With r2SCAN+U, we obtain for LuV2O6 in P-1 a G of 68 GPa and a Young's modulus of elasticity of 168 GPa. Calculations on Sr2TeSe in R-3m with DFT (r2SCAN) yield a cell volume per atom of 34.2 Å3/atom.